formula & space group & theory & lowest optical phonon at the zone centre (negative if imaginary) [cm⁻¹] \\
\hline
V-Ni compound V$_3$Ni$_2$ & I4/mmm & r²SCAN & 114.8 \\